DFT results

Formula, Symmetry, Case, Method, Result, experiment
4H-SiC, P6_3mc, -, DFT-PBE, unit-cell edge length a 3.094 Å; lattice parameter c 10.13 Å; D_calc 3.172 g/cm3; mean NN distance 1.894 Å, "a = 3.073, c = 10.115 Å (4H), density = 3.2 g/cm³ (4-layer polytype, ceramic, sintered, mixed 4H/6H, powder with 1.69 wt% O)"
Ga2AlInP4, Cm, -, DFT-PBE, unit-cell edge length a 14.74 Å; unit-cell edge length b 3.957 Å; lattice parameter c 6.872 Å; D_calc 3.792 g/cm3; mean NN distance 2.404 Å; conventional unit cell angle β 117.7 degrees, -
Ga5PAs4, R3m, -0.5% equibiaxial strain in (0001), DFT-PBE, unit-cell edge length a 4.010 Å; lattice parameter c 49.46 Å; D_calc 4.914 g/cm3; mean NN distance 2.447 Å; minimum first-shell coordination distance d_min of P 2.388 Å; d_max from P to its first coordination shell 2.433 Å, -
AlCo2IrTi2, Amm2, +1.5% equibiaxial strain in (100), DFT-PBEsol, unit-cell edge length a 3.795 Å; unit-cell edge length b 3.819 Å; lattice parameter c 11.00 Å; D_calc 9.015 g/cm3; mean NN distance 2.534 Å; minimum first-shell coordination distance d_min of Al 2.563 Å, -
La3TaO7, Cmmm, +1% biaxial strain in the (001) plane, DFT-PBE, unit-cell edge length a 7.815 Å; unit-cell edge length b 11.28 Å; lattice parameter c 3.944 Å; D_calc 6.780 g/cm3; mean NN distance 2.183 Å; minimum first-shell coordination distance d_min of Ta 1.972 Å, -
CdMgS2, P3m1, uniaxial strain ∥ [1-100]: +1%, DFT-PBE, unit-cell edge length a 4.149 Å; lattice parameter c 6.657 Å; D_calc 3.385 g/cm3; mean NN distance 2.495 Å; minimum first-shell coordination distance d_min of Cd 2.551 Å; d_max from Cd to its first coordination shell 2.570 Å, -
Ge3Sn2C3, P3m1, uniaxial strain ∥ [0001]: +2.4%, rev-vdW-DF2, unit-cell edge length a 3.002 Å; lattice parameter c 17.19 Å; D_calc 6.082 g/cm3; mean NN distance 2.069 Å; minimum first-shell coordination distance d_min of Sn 2.222 Å; d_max from Sn to its first coordination shell 3.002 Å, -
cubic ZrSrO3, Pm-3m, "p = 5 GPa, initial space group Pmmm", DFT-PBEsol, unit-cell edge length a 4.088 Å; D_calc 5.513 g/cm3; mean NN distance 2.213 Å; shortest Zr nearest-neighbor distance 2.044 Å, "ZrSrO3 (cubic perovskite, Pm-3m) at ambient pressure: a = 4.154 Å (high-temperature phase, stable above 1360 K); ZrSrO3 (cubic, Pm-3m) at ambient pressure: density = 5.48 g/cm³ (theoretical density)"
TiZrPb2O6, P4mm, +1% equibiaxial strain in (001), DFT (LDA), unit-cell edge length a 4.006 Å; lattice parameter c 8.189 Å; D_calc 8.205 g/cm3; mean NN distance 2.066 Å; minimum first-shell coordination distance d_min of Zr 1.977 Å; d_max from Zr to its first coordination shell 2.046 Å, -
NaCoO2, Pmmn, +1% uniaxial strain along [001], DFT-PBE, unit-cell edge length a 2.841 Å; unit-cell edge length b 4.800 Å; lattice parameter c 6.293 Å; D_calc 4.408 g/cm3; mean NN distance 2.001 Å; minimum first-shell coordination distance d_min of Co 1.885 Å, -
Ge3Si7, R3m, -, DFT-PBE, unit-cell edge length a 3.930 Å; lattice parameter c 48.10 Å; D_calc 3.209 g/cm3; mean NN distance 2.390 Å; minimum first-shell coordination distance d_min of Si 2.368 Å; d_max from Si to its first coordination shell 2.428 Å, -
Ta2HfSrO8, Cm, -0.75% equibiaxial strain in (001), DFT-PBEsol, unit-cell edge length a 14.97 Å; unit-cell edge length b 3.836 Å; lattice parameter c 5.586 Å; D_calc 7.870 g/cm3; mean NN distance 1.981 Å; minimum first-shell coordination distance d_min of O 1.856 Å, -